DFT results

formula & symmetry & case & method & theoretical band-gap energy [eV] \\
\hline
KHBr2 & R-3m & -1.2% uniaxial strain along [1-100] & hybrid DFT (HSE06) & 5.61 \\